Formula; Symmetry; System; Functional; Remark; Result
ordered Hf₀.₅Zr₀.₅O₂; #7; Y_Zr-Ti_Hf complex, polar orthorhombic phase, Hf and Zr in alternate (001) planes, charge 0, spin 1/2, about C1 symmetry, nucleus: Y with 8 O at 2.16 to 3.02 Å, part of the defect, 2.38 Å from the atom with the most spin; PBEsol on HSE06 geometries; a lower, rearranged state exists; net spin on the atom (in its Voronoi cell) 0.000 electrons
α-Al₂O₃; #167; Zn_Al-Si_Al complex, charge -1, spin 1/2, about C1 symmetry, nucleus: Si with 3 O at 1.68 to 1.74 Å, part of the defect and with the most spin; HSE06; this charge is never the stable one; "net spin on the atom (in its Voronoi cell) 0.509 electrons; net s spin on the atom (in its PAW sphere) 0.256 electrons; net p spin on the atom (in its PAW sphere) 0.136 electrons; net d spin on the atom (in its PAW sphere) 0.007 electrons"
monoclinic HfO₂; #14; Sr_Hf center, charge -1, spin 1/2, about C1 symmetry, nucleus: Hf with 7 O at 2.04 to 2.23 Å, 6.77 Å from the atom with the most spin; HSE06; this charge is never the stable one; net spin on the atom (in its Voronoi cell) 0.000 electrons
beta-SiC; -; B_C-B_C complex, 3C polytype, charge +1, spin 1/2, about Cs symmetry, nucleus: Si with 3 C at 1.88 to 1.89 Å and 1 B at 1.96 Å, 1.96 Å from the atom with the most spin, mean of 2 alike; HSE06; probably depends on the cell's size; "net spin on the atom (in its Voronoi cell) 0.016 electrons; net s spin on the atom (in its PAW sphere) -0.001 electrons; net p spin on the atom (in its PAW sphere) 0.010 electrons; net d spin on the atom (in its PAW sphere) 0.007 electrons"
zinc-blende GaP; F-43m; Mg on Ga's site next to a vacancy of P, charge -3, spin 1/2, about Cs symmetry, nucleus: P with 3 Ga at 2.33 to 2.34 Å and 1 Mg at 2.59 Å, 4.28 Å from the atom with the most spin, mean of 2 alike; DD-PBE0 on HSE06 geometries; -; net spin on the atom (in its Voronoi cell) 0.009 electrons
diamond cubic Si; -; Beᵢ center, charge +1, spin 1/2, about D3d symmetry, nucleus: Si with 4 Si at 2.35 to 2.36 Å, 5.24 Å from the atom with the most spin, mean of 12 alike; r²SCAN on HSE06 geometries; -; net spin on the atom (in its Voronoi cell) 0.008 electrons
hexagonal GaN; -; In_Ga-F_N complex, charge +1, spin 1/2, about Cs symmetry, nucleus: F with 3 Ga at 2.06 to 2.10 Å, part of the defect, 2.56 Å from the atom with the most spin; HSE06; this charge is never the stable one; "net spin on the atom (in its Voronoi cell) 0.141 electrons; net s spin on the atom (in its PAW sphere) 0.016 electrons; net p spin on the atom (in its PAW sphere) 0.040 electrons"
cubic Y₂O₃; #206; Zn_Y center, charge +1, spin 1, on the Y site with 6 O at a mean 2.28 Å, about C2 symmetry, nucleus: O with 4 Y at 2.24 to 2.38 Å, 2.8 Å from the atom with the most spin, mean of 2 alike; r²SCAN on HSE06 geometries; a lower, rearranged state exists; net spin on the atom (in its Voronoi cell) 0.101 electrons
monoclinic ZrO₂; -; Ta_Zr-N_O complex, charge -1, spin 1/2, on the O site with 4 Zr at a mean 2.21 Å, about C1 symmetry, nucleus: Ta with 6 O at 2.06 to 2.26 Å and 1 N at 2.11 Å, part of the defect and with the most spin; HSE06; -; "net spin on the atom (in its Voronoi cell) 0.588 electrons; net s spin on the atom (in its PAW sphere) 0.070 electrons; net p spin on the atom (in its PAW sphere) 0.002 electrons; net d spin on the atom (in its PAW sphere) 0.572 electrons; net f spin on the atom (in its PAW sphere) 0.001 electrons"
β-Si₃N₄; -; vanadium dopant on a silicon site, charge -1, spin 1, about Cs symmetry, nucleus: Si with 4 N at 1.68 to 1.75 Å, 2.95 Å from the atom with the most spin; PBEsol on HSE06 geometries; -; net spin on the atom (in its Voronoi cell) 0.006 electrons
hexagonal La2O3; P-3m1; Y on La's site next to interstitial H, charge 0, spin 1/2, about Cs symmetry, nucleus: Y with 7 O at 2.24 to 2.74 Å, part of the defect, 4.8 Å from the atom with the most spin; r²SCAN on HSE06 geometries; this charge is never the stable one; net spin on the atom (in its Voronoi cell) 0.003 electrons
HfSiO₄; #141; Ti_Hf-B_Si complex, charge 0, spin 1/2, about Cs symmetry, nucleus: Si with 4 O at 1.62 to 1.64 Å, 3.14 Å from the atom with the most spin; r²SCAN on HSE06 geometries; a lower, rearranged state exists; net spin on the atom (in its Voronoi cell) -0.001 electrons